* La2PtSn2 (C2/m), (010) surface, 4.6 Å film: BEEF-vdW density of states within about 0.2 eV of the Fermi level 0.785 states/eV per atom
* Ta$_{2}$PtPd$_{4}$ (C2/m): MACE-MPA-0 (machine-learned potential) bulk modulus 216 GPa
* In2SnTeO8 (Cmmm), (010) surface, 7.0 Å film: HSE12s+SOC ionization potential 9.1 eV
* Ba2InGaO5 (Ima2): GGA-PBEsol mean electron effective mass 0.26 electron masses
* Hf$_{5}$ZrS$_{3}$ (R3): HSE06 hybrid DFT density of states within about 0.4 eV of the Fermi level 0.236 states/eV per atom, energy of mixing from Zr2S and Hf2S in the P-3m1 structure -0.212 meV/atom
* In$_{6}$GaTe$_{6}$Se (Cm): r2SCAN meta-GGA density of states within about 0.4 eV of the Fermi level 0.410 states/eV per atom
* WCoRh (Imm2): GGA-PBEsol volume 13 Å³ per atom
* W$_{3}$CrB$_{4}$ (Imm2): PET-OMat-S (machine-learned potential) volume 10 Å³ per atom
* Mg$_{3}$IrCu (Cmcm): GGA-PBEsol formation energy -0.2 eV per atom
* ZnGaNO (Pmc21), (010) surface, 11.2 Å film: HSE12s (remark: doubtful: it includes the strain energy of another functional's geometry) surface energy 1.5 J/m²
* Hf$_{4}$S (P2/c): PET-OMat-S (machine-learned potential) volume 21 Å³ per atom
* Sr$_{2}$Ni$_{3}$ (Cmce): r²SCAN+rVV10 volume 20 Å³ per atom
* ordered Hf$_{0.5}$Zr$_{0.5}$S$_{1.5}$Se$_{0.5}$ (C2/m): rVV10 hole mass (harmonic mean over directions) 0.648 m_e, shear modulus (Hill average) 24.00 GPa, Young's modulus (Hill average) 59.42 GPa, Poisson's ratio (Hill average) 0.238
* FeCo$_{5}$Al$_{6}$ (Cmmm), (010) slab, 18.0 Å thin film: DFT-LDA density of states within about 0.2 eV of the Fermi level 0.610 states/eV per atom
* HfTi$_{5}$N$_{6}$ (P4/mmm): r2SCAN meta-GGA lattice constant a 3.039 Å, lattice constant c 12.89 Å
* CaMnGe2O7 (C2): PBEsol+U largest spin moment on one atom 3.085 μB
* IrRuO$_{4}$ (P2$_{1}$/c): r2SCAN meta-GGA formation energy -1.0 eV per atom
* wurtzite InAs (P6$_{3}$mc), Cd$_\text{In}$, 1 out of 18: GGA-PBEsol (remark: doubtful) substitution energy 0.7 eV
* Ca5InSi2 (Fmmm), neutral N interstitial, 32-atom cell: HISS density of states within about 0.4 eV of the Fermi level 0.402 states/eV per atom
* Hf$_{2}$V$_{2}$C$_{3}$N (Pmmm), Va$_\text{V}$ (q = 0) (next to 4 C and 2 N), 32-atom cell, chemical potentials of the pure elements: r2SCAN meta-GGA formation energy 3.4 eV
* Pt$_{2}$NiCu$_{3}$ (I4$_{1}$/amd), (001) slab, 5.5 Å thin film: HSE06 hybrid DFT (remark: doubtful) net magnetic moment 0.4 μB per atom
* V$_{3}$W$_{3}$Ge$_{2}$ (R32): PET-OMat-S (machine-learned potential) elastic constant C44 119.1 GPa, Poisson's ratio (Hill average) 0.283, longitudinal speed of sound in a polycrystal 5.461 km/s, transverse speed of sound in a polycrystal 3.003 km/s, elastic Debye temperature 408.5 K
* PbSe$_{2}$ (I4/mcm), Zr$_\text{Pb}$, 1 out of 8: SCAN+rVV10 (remark: doubtful) substitution energy -1.6 eV
* LiAuH$_{2}$ (R$\bar{3}$m), (11$\bar{2}$0) slab, 11.0 Å thin film: GGA-PBEsol ionization potential 4.6 eV